First-principles data

crystal	space group	system	method	high-frequency dielectric constant with the band gap corrected to the HSE06 value	static permittivity ε_s (HSE06-corrected band gap)
palladium diphosphide	C2/c, #15	carriers: electrons	PBEsol, with the gap widened to HSE06's	17.2	19.0